First-principles data

At the r2SCAN+rVV10 level, RbZrSF3 (space group Pmma, orthorhombic) shows a density ρ of 3.50 g/cm3 and an E_coh of 5.25 eV/atom.
At the r2SCAN meta-GGA level, LaRhGe (space group Pnma) shows a density ρ of 8.52 g/cm3, a formation energy ΔEcp relative to the most competing phases of 31 meV per atom, an E_coh of 5.37 eV/atom and a N(EF) of 0.31 per eV per atom.
According to r2SCAN meta-GGA, BaAuH3 (space group Pm-3m, cubic) has a density ρ of 8.28 g/cm3, an E_coh of 2.87 eV/atom and a N(EF) of 0.147 per eV per atom.
According to r2SCAN meta-GGA, Na3(SeO4)F (space group P-43m, cubic) has a density ρ of 3.07 g/cm3, a formation energy ΔEcp relative to the most competing phases of 38 meV per atom and an E_coh of 3.78 eV/atom.